Relaxed structures from a DFT study of interstitial Zn at the Frank partial of vacancy type in Si (Fd-3m)

They can include metastable forms and reference structures, such as a clean host or a free molecule. Learned potentials proposed many of the starting structures, and made any amorphous part.

The defect in the dipole's cell (Si616Zn, charge +1, net moment 1 μB), relaxed in r2SCAN:
617
Lattice="21.269 -20.057 -2.2998 19.0102 20.057 1.6686 0 0 15.3992" pbc="T T T"
Si 31.871 -7.061 -0.566
Si 34.043 -6.047 -0.592
Si 34.059 -3.651 -0.623
Si 29.63 -3.181 -0.623
Si 36.29 -2.785 -0.626
Si 22.998 -13.39 -0.361
Si 23.024 -11.04 -0.366
Si 29.717 -10.6 -0.449
Si 25.252 -10.175 -0.394
Si 25.277 -7.82 -0.395
Si 20.733 -7.301 -0.36
Si 27.467 -6.834 -0.429
Si 20.715 -4.995 -0.357
Si 27.506 -4.461 -0.425
Si 22.913 -4.219 -0.374
Si 18.593 -1.135 -0.365
Si 18.443 -17.275 -0.34
Si 20.716 -16.525 -0.347
Si 20.742 -14.175 -0.341
Si 16.189 -13.32 -0.304
Si 16.199 -10.958 -0.296
Si 18.481 -10.342 -0.33
Si 18.494 -8.024 -0.338
Si 14.019 -6.882 -0.295
Si 14.034 -4.548 -0.33
Si 16.34 -4.17 -0.345
Si 22.732 -1.94 -0.294
Si 24.833 -1.106 -0.252
Si 11.761 -9.716 -0.197
Si 11.729 -7.328 -0.165
Si 7.361 -6.054 -0.085
Si 24.817 1.161 -0.13
Si 7.394 -3.636 -0.044
Si 9.663 -2.887 -0.048
Si 2.823 -0.382 0.042
Si 27.091 1.402 0.01
Si 7.314 0.438 0.13
Si 9.549 -0.349 0.24
Zn 28.307 -2.071 1.144
Si 30.761 0.381 1.077
Si 32.985 -0.425 1.199
Si 30.789 -3.934 1.315
Si 32.94 -2.865 1.305
Si 13.177 -1.367 1.276
Si 39.707 -0.378 1.303
Si 37.461 0.397 1.279
Si 30.74 -6.351 1.369
Si 15.455 -1.138 1.434
Si 30.628 2.922 1.365
Si 32.898 3.662 1.364
Si 32.924 6.08 1.406
Si 26.373 -13.26 1.537
Si 26.399 -10.885 1.525
Si 28.581 -9.889 1.485
Si 28.62 -7.503 1.48
Si 24.115 -7.157 1.537
Si 24.075 -4.832 1.549
Si 26.262 -3.879 1.527
Si 15.429 1.128 1.531
Si 28.555 7.352 1.485
Si 28.523 9.741 1.517
Si 21.866 -17.287 1.575
Si 24.124 -16.491 1.569
Si 17.321 -14.122 1.613
Si 24.144 -14.128 1.561
Si 19.598 -13.424 1.589
Si 19.621 -11.086 1.59
Si 21.875 -10.322 1.563
Si 15.11 -10.095 1.638
Si 21.887 -7.99 1.562
Si 15.106 -7.75 1.625
Si 17.396 -7.243 1.591
Si 17.414 -4.945 1.581
Si 19.632 -4.227 1.575
Si 12.966 -3.655 1.593
Si 19.603 -1.921 1.571
Si 21.745 -1.146 1.632
Si 17.536 1.951 1.607
Si 26.266 6.908 1.615
Si 21.801 10.359 1.65
Si 24.083 10.98 1.615
Si 24.096 13.342 1.624
Si 12.836 -10.646 1.711
Si 25.951 -1.543 1.73
Si 21.695 1.153 1.685
Si 17.357 4.229 1.68
Si 23.944 4.191 1.664
Si 12.775 4.421 1.738
Si 26.248 4.573 1.651
Si 19.557 5.008 1.671
Si 19.548 7.314 1.676
Si 14.993 7.808 1.714
Si 21.786 8.041 1.656
Si 15.025 10.168 1.714
Si 17.253 11.043 1.685
Si 17.283 13.396 1.681
Si 19.538 14.187 1.662
Si 19.567 16.538 1.668
Si 21.84 17.291 1.66
Si 8.415 -6.998 1.823
Si 10.659 -6.37 1.786
Si 10.662 -3.951 1.835
Si 23.838 1.919 1.786
Si 12.804 6.799 1.753
Si 10.569 10.592 1.762
Si 3.979 -3.552 1.91
Si 6.25 -2.803 1.899
Si 3.998 2.799 1.943
Si 10.694 3.145 1.932
Si 6.233 3.659 1.934
Si 6.243 6.053 1.909
Si 8.421 7.053 1.876
Si 6.198 -0.39 2.029
Si 27.637 0.228 2.033
Si 3.961 0.406 1.979
Si 10.567 0.679 2.222
Si 29.722 -0.601 2.96
Si 12.605 -0.119 3.144
Si 34.097 0.41 3.146
Si 34.059 -3.653 3.239
Si 29.601 -3.148 3.209
Si 36.29 -2.786 3.229
Si 36.329 -0.392 3.195
Si 31.872 -7.063 3.299
Si 34.044 -6.048 3.261
Si 34.036 2.824 3.273
Si 36.306 3.571 3.26
Si 29.628 3.977 3.338
Si 31.871 7.023 3.347
Si 29.718 -10.601 3.404
Si 27.472 -6.806 3.409
Si 27.495 -4.427 3.422
Si 16.45 -1.901 3.38
Si 29.626 6.397 3.385
Si 18.444 -17.275 3.51
Si 20.717 -16.523 3.503
Si 20.744 -14.174 3.509
Si 22.999 -13.386 3.488
Si 16.189 -13.319 3.547
Si 23.027 -11.035 3.484
Si 18.482 -10.341 3.521
Si 25.256 -10.166 3.454
Si 18.495 -8.023 3.513
Si 25.284 -7.808 3.455
Si 20.734 -7.301 3.494
Si 20.718 -4.994 3.499
Si 14.034 -4.547 3.52
Si 16.339 -4.17 3.506
Si 22.918 -4.22 3.496
Si 18.591 -1.135 3.485
Si 18.54 1.164 3.535
Si 14.222 1.583 3.451
Si 25.176 7.774 3.545
Si 25.174 10.119 3.532
Si 27.447 10.67 3.46
Si 16.2 -10.957 3.555
Si 14.019 -6.881 3.555
Si 22.74 -1.941 3.563
Si 20.681 1.938 3.599
Si 27.323 3.697 3.582
Si 13.974 3.869 3.639
Si 20.65 4.244 3.593
Si 16.163 4.821 3.615
Si 22.867 4.964 3.589
Si 16.16 7.148 3.631
Si 22.888 7.262 3.578
Si 18.386 7.996 3.606
Si 18.405 10.329 3.606
Si 13.884 10.887 3.644
Si 20.658 11.099 3.58
Si 13.912 13.265 3.632
Si 20.685 13.438 3.582
Si 16.139 14.138 3.609
Si 22.961 14.141 3.557
Si 16.16 16.502 3.602
Si 18.417 17.301 3.596
Si 11.761 -9.715 3.654
Si 11.729 -7.327 3.685
Si 24.838 -1.1 3.71
Si 24.831 1.168 3.74
Si 11.668 7.493 3.69
Si 11.705 9.883 3.684
Si 7.361 -6.054 3.764
Si 7.394 -3.636 3.806
Si 9.663 -2.887 3.802
Si 9.55 3.891 3.85
Si 9.562 6.322 3.8
Si 2.823 -0.382 3.892
Si 0.576 0.393 3.868
Si 7.368 2.874 3.862
Si 7.314 0.438 3.979
Si 27.103 1.414 3.952
Si 9.549 -0.349 4.09
Si 32.979 -0.421 5.042
Si 30.754 0.398 4.961
Si 13.178 -1.368 5.126
Si 37.464 0.398 5.131
Si 30.718 -6.318 5.212
Si 30.737 -3.881 5.175
Si 32.918 -2.857 5.154
Si 39.709 -0.379 5.155
Si 30.628 2.928 5.23
Si 32.898 3.663 5.216
Si 28.578 -9.878 5.331
Si 28.613 -7.486 5.325
Si 15.456 -1.138 5.284
Si 32.925 6.081 5.256
Si 28.555 7.354 5.336
Si 21.867 -17.286 5.425
Si 24.125 -16.489 5.418
Si 24.145 -14.126 5.41
Si 19.6 -13.422 5.439
Si 26.373 -13.257 5.386
Si 19.625 -11.083 5.44
Si 26.399 -10.88 5.374
Si 21.879 -10.317 5.414
Si 21.896 -7.984 5.413
Si 17.396 -7.243 5.441
Si 24.124 -7.14 5.388
Si 17.413 -4.945 5.432
Si 24.123 -4.813 5.404
Si 19.63 -4.228 5.428
Si 26.313 -3.863 5.383
Si 12.966 -3.655 5.444
Si 19.6 -1.922 5.42
Si 15.43 1.128 5.381
Si 28.523 9.742 5.367
Si 17.322 -14.121 5.463
Si 15.11 -10.094 5.488
Si 15.106 -7.75 5.475
Si 21.742 -1.148 5.487
Si 21.692 1.152 5.533
Si 17.537 1.95 5.457
Si 17.358 4.229 5.53
Si 23.946 4.195 5.515
Si 26.249 4.578 5.508
Si 19.557 5.007 5.522
Si 26.265 6.912 5.466
Si 19.548 7.314 5.527
Si 21.787 8.04 5.507
Si 21.802 10.359 5.5
Si 17.253 11.044 5.535
Si 24.083 10.98 5.466
Si 24.096 13.342 5.474
Si 17.283 13.396 5.531
Si 19.538 14.188 5.511
Si 19.567 16.538 5.518
Si 21.84 17.292 5.51
Si 12.837 -10.645 5.561
Si 10.659 -6.37 5.635
Si 26.084 -1.577 5.599
Si 23.83 1.925 5.647
Si 12.775 4.422 5.588
Si 12.803 6.8 5.603
Si 14.992 7.809 5.563
Si 15.025 10.168 5.563
Si 10.569 10.591 5.62
Si 8.415 -6.997 5.673
Si 10.662 -3.951 5.685
Si 6.25 -2.803 5.748
Si 8.422 7.052 5.728
Si 3.979 -3.552 5.76
Si 3.962 0.406 5.829
Si 3.998 2.799 5.793
Si 10.694 3.145 5.782
Si 6.233 3.659 5.785
Si 6.243 6.053 5.76
Si 6.198 -0.39 5.878
Si 27.691 0.133 5.901
Si 10.566 0.68 6.071
Si 29.731 -0.66 6.806
Si 36.325 -0.392 7.042
Si 12.604 -0.118 6.993
Si 34.091 0.409 6.995
Si 31.862 -7.047 7.139
Si 34.04 -6.045 7.108
Si 34.05 -3.649 7.084
Si 29.589 -3.13 7.088
Si 36.285 -2.786 7.076
Si 34.037 2.824 7.123
Si 36.307 3.572 7.11
Si 16.452 -1.901 7.23
Si 29.624 3.984 7.191
Si 29.625 6.401 7.237
Si 31.87 7.024 7.198
Si 23.001 -13.384 7.338
Si 23.03 -11.032 7.334
Si 29.716 -10.594 7.25
Si 25.259 -10.16 7.305
Si 25.291 -7.8 7.305
Si 20.736 -7.299 7.342
Si 27.482 -6.794 7.266
Si 20.727 -4.993 7.347
Si 27.514 -4.416 7.282
Si 22.928 -4.216 7.339
Si 18.594 -1.135 7.337
Si 14.221 1.584 7.3
Si 27.447 10.672 7.309
Si 18.445 -17.274 7.359
Si 20.718 -16.522 7.352
Si 20.745 -14.172 7.358
Si 16.188 -13.319 7.396
Si 16.2 -10.958 7.404
Si 18.483 -10.341 7.37
Si 18.497 -8.023 7.363
Si 14.018 -6.881 7.405
Si 14.034 -4.547 7.37
Si 16.339 -4.17 7.356
Si 22.751 -1.937 7.413
Si 18.542 1.164 7.386
Si 27.322 3.682 7.431
Si 20.651 4.243 7.443
Si 22.868 4.964 7.441
Si 22.889 7.262 7.429
Si 25.176 7.775 7.397
Si 25.174 10.12 7.383
Si 20.658 11.1 7.429
Si 20.685 13.439 7.431
Si 22.961 14.142 7.407
Si 18.419 17.301 7.447
Si 11.761 -9.715 7.503
Si 11.729 -7.327 7.535
Si 24.856 -1.111 7.503
Si 20.683 1.937 7.451
Si 13.974 3.869 7.488
Si 16.162 4.822 7.464
Si 16.16 7.149 7.48
Si 11.669 7.491 7.542
Si 18.386 7.997 7.456
Si 11.708 9.88 7.538
Si 18.404 10.329 7.455
Si 13.885 10.887 7.495
Si 13.914 13.264 7.484
Si 16.14 14.138 7.46
Si 16.162 16.501 7.454
Si 7.361 -6.054 7.614
Si 24.833 1.155 7.587
Si 7.394 -3.636 7.656
Si 9.663 -2.886 7.651
Si 2.824 -0.382 7.743
Si 0.579 0.394 7.718
Si 7.369 2.874 7.713
Si 9.55 3.891 7.7
Si 9.563 6.322 7.651
Si 7.314 0.438 7.829
Si 27.109 1.395 7.755
Si 9.549 -0.349 7.94
Si 30.743 0.374 8.781
Si 32.974 -0.422 8.892
Si 30.741 -3.884 9.012
Si 32.918 -2.86 9.005
Si 13.177 -1.367 8.975
Si 39.709 -0.378 9.003
Si 37.464 0.398 8.978
Si 30.722 -6.317 9.067
Si 15.454 -1.137 9.132
Si 30.625 2.913 9.068
Si 32.894 3.66 9.063
Si 32.924 6.078 9.105
Si 26.373 -13.256 9.236
Si 26.4 -10.879 9.224
Si 28.58 -9.879 9.183
Si 28.618 -7.489 9.177
Si 24.124 -7.138 9.237
Si 26.311 -3.856 9.229
Si 15.428 1.128 9.229
Si 28.554 7.358 9.184
Si 28.523 9.744 9.216
Si 21.867 -17.286 9.275
Si 24.125 -16.489 9.268
Si 17.323 -14.12 9.312
Si 24.145 -14.126 9.26
Si 19.6 -13.421 9.288
Si 19.625 -11.082 9.289
Si 21.88 -10.315 9.263
Si 15.11 -10.094 9.337
Si 21.898 -7.983 9.262
Si 15.107 -7.75 9.324
Si 17.397 -7.242 9.29
Si 17.417 -4.945 9.281
Si 24.124 -4.81 9.253
Si 19.636 -4.227 9.275
Si 12.964 -3.655 9.293
Si 19.607 -1.921 9.271
Si 21.749 -1.15 9.335
Si 17.535 1.951 9.305
Si 26.266 6.906 9.315
Si 21.801 10.36 9.349
Si 24.082 10.982 9.315
Si 24.096 13.343 9.324
Si 12.837 -10.645 9.41
Si 26.074 -1.569 9.425
Si 21.697 1.15 9.385
Si 17.358 4.23 9.379
Si 23.947 4.188 9.366
Si 12.775 4.421 9.438
Si 26.25 4.572 9.353
Si 19.557 5.008 9.37
Si 19.548 7.314 9.376
Si 14.993 7.808 9.413
Si 21.786 8.042 9.356
Si 15.026 10.168 9.414
Si 17.253 11.044 9.385
Si 17.284 13.396 9.382
Si 19.539 14.187 9.362
Si 19.568 16.538 9.368
Si 21.841 17.292 9.36
Si 8.415 -6.997 9.523
Si 10.659 -6.37 9.485
Si 10.661 -3.951 9.534
Si 23.838 1.917 9.492
Si 12.804 6.798 9.453
Si 10.566 10.602 9.464
Si 3.98 -3.552 9.61
Si 6.25 -2.803 9.598
Si 3.999 2.8 9.643
Si 10.695 3.145 9.632
Si 6.234 3.66 9.634
Si 6.243 6.055 9.608
Si 8.421 7.057 9.575
Si 6.199 -0.39 9.729
Si 27.685 0.14 9.73
Si 3.962 0.407 9.679
Si 10.567 0.679 9.922
Si 29.723 -0.658 10.642
Si 12.606 -0.119 10.843
Si 34.093 0.41 10.839
Si 34.054 -3.649 10.931
Si 29.587 -3.127 10.921
Si 36.288 -2.786 10.926
Si 36.327 -0.392 10.89
Si 31.865 -7.053 10.988
Si 34.041 -6.046 10.96
Si 34.038 2.824 10.969
Si 36.307 3.573 10.959
Si 29.624 3.984 11.03
Si 31.87 7.023 11.046
Si 29.717 -10.597 11.101
Si 27.48 -6.795 11.113
Si 27.514 -4.416 11.126
Si 16.448 -1.901 11.078
Si 29.625 6.401 11.082
Si 18.444 -17.274 11.209
Si 20.717 -16.522 11.202
Si 20.745 -14.172 11.208
Si 23.001 -13.384 11.188
Si 16.19 -13.317 11.245
Si 23.03 -11.032 11.183
Si 18.483 -10.34 11.219
Si 25.258 -10.16 11.154
Si 18.497 -8.022 11.212
Si 25.29 -7.801 11.153
Si 20.736 -7.299 11.191
Si 20.728 -4.993 11.197
Si 14.033 -4.548 11.219
Si 16.338 -4.17 11.203
Si 22.93 -4.217 11.187
Si 18.589 -1.135 11.182
Si 18.537 1.165 11.233
Si 14.223 1.583 11.15
Si 25.176 7.776 11.243
Si 25.173 10.12 11.232
Si 27.447 10.672 11.159
Si 16.201 -10.956 11.253
Si 14.018 -6.882 11.254
Si 22.757 -1.937 11.263
Si 24.866 -1.115 11.344
Si 20.677 1.938 11.295
Si 27.323 3.678 11.278
Si 13.975 3.868 11.338
Si 20.65 4.244 11.291
Si 16.163 4.821 11.314
Si 22.866 4.965 11.286
Si 16.16 7.148 11.33
Si 22.887 7.263 11.277
Si 18.386 7.996 11.306
Si 18.405 10.329 11.305
Si 13.883 10.888 11.343
Si 20.658 11.1 11.28
Si 13.911 13.266 11.331
Si 20.685 13.438 11.282
Si 16.138 14.138 11.309
Si 22.962 14.142 11.257
Si 16.16 16.502 11.3
Si 18.417 17.302 11.295
Si 11.761 -9.716 11.352
Si 11.729 -7.328 11.384
Si 24.837 1.152 11.437
Si 11.668 7.495 11.389
Si 11.704 9.886 11.382
Si 7.361 -6.054 11.464
Si 7.394 -3.636 11.506
Si 9.663 -2.887 11.501
Si 9.55 3.892 11.549
Si 9.562 6.324 11.499
Si 2.823 -0.381 11.592
Si 0.577 0.394 11.568
Si 27.114 1.388 11.597
Si 7.369 2.875 11.562
Si 7.314 0.438 11.679
Si 9.549 -0.349 11.79
Si 30.753 0.402 12.601
Si 32.976 -0.416 12.736
Si 30.758 -3.898 12.82
Si 13.178 -1.368 12.826
Si 37.462 0.399 12.828
Si 30.72 -6.331 12.915
Si 32.925 -2.853 12.852
Si 39.708 -0.378 12.853
Si 30.63 2.93 12.909
Si 32.9 3.665 12.912
Si 28.578 -9.884 13.033
Si 28.613 -7.495 13.025
Si 15.456 -1.138 12.984
Si 32.927 6.081 12.954
Si 28.554 7.354 13.033
Si 21.866 -17.287 13.124
Si 24.124 -16.49 13.118
Si 24.144 -14.128 13.11
Si 19.6 -13.422 13.138
Si 26.372 -13.259 13.085
Si 19.624 -11.083 13.139
Si 26.398 -10.883 13.073
Si 21.879 -10.317 13.113
Si 21.896 -7.985 13.111
Si 17.395 -7.243 13.139
Si 24.124 -7.141 13.086
Si 17.412 -4.946 13.128
Si 24.125 -4.813 13.102
Si 19.629 -4.227 13.12
Si 26.317 -3.864 13.078
Si 12.966 -3.656 13.143
Si 19.598 -1.922 13.116
Si 15.43 1.127 13.081
Si 28.523 9.741 13.066
Si 17.322 -14.121 13.162
Si 15.109 -10.095 13.186
Si 15.105 -7.751 13.174
Si 21.738 -1.148 13.174
Si 21.685 1.152 13.229
Si 17.538 1.95 13.156
Si 17.358 4.229 13.229
Si 23.944 4.194 13.212
Si 26.248 4.576 13.195
Si 19.557 5.007 13.22
Si 26.264 6.909 13.162
Si 19.548 7.314 13.226
Si 21.786 8.04 13.206
Si 21.802 10.359 13.199
Si 17.253 11.044 13.234
Si 24.083 10.98 13.165
Si 24.097 13.342 13.174
Si 17.283 13.396 13.23
Si 19.539 14.188 13.211
Si 19.567 16.538 13.217
Si 21.84 17.292 13.21
Si 12.836 -10.646 13.259
Si 10.659 -6.371 13.335
Si 26.09 -1.577 13.266
Si 23.823 1.924 13.326
Si 12.775 4.421 13.287
Si 12.804 6.799 13.3
Si 14.993 7.808 13.262
Si 15.025 10.168 13.262
Si 10.568 10.598 13.315
Si 8.415 -6.998 13.373
Si 10.662 -3.951 13.384
Si 6.25 -2.803 13.448
Si 8.421 7.055 13.426
Si 3.979 -3.552 13.459
Si 3.962 0.406 13.529
Si 3.998 2.8 13.493
Si 10.694 3.145 13.481
Si 6.233 3.66 13.484
Si 6.244 6.054 13.458
Si 6.198 -0.39 13.578
Si 27.709 0.129 13.573
Si 10.567 0.68 13.771
Si 29.767 -0.655 14.475
Si 36.323 -0.391 14.74
Si 12.605 -0.118 14.693
Si 34.088 0.409 14.691
Si 34.037 2.824 14.82
Si 36.307 3.572 14.809
Si 16.451 -1.901 14.93
Si 29.624 3.977 14.881
Si 29.624 6.398 14.933
Si 31.87 7.022 14.896
Si 14.221 1.584 15
Si 27.447 10.67 15.009
Si 18.541 1.164 15.086
Si 20.683 1.938 15.149
Si 27.317 3.692 15.123
Si 20.65 4.244 15.142
Si 22.867 4.964 15.137
Si 22.888 7.262 15.128
Si 25.176 7.774 15.094
Si 25.174 10.118 15.082
Si 20.658 11.1 15.129
Si 20.685 13.438 15.131
Si 22.961 14.141 15.107
Si 16.163 16.501 15.149
Si 18.419 17.301 15.144
Si 13.974 3.87 15.188
Si 16.163 4.822 15.164
Si 16.16 7.149 15.18
Si 11.669 7.491 15.238
Si 18.386 7.997 15.155
Si 11.708 9.88 15.231
Si 18.404 10.329 15.155
Si 13.885 10.886 15.193
Si 13.914 13.264 15.18
Si 16.14 14.138 15.158
Si 9.563 6.322 15.349
Si 0.577 0.393 15.417
Si 7.369 2.874 15.412
Si 9.55 3.891 15.399
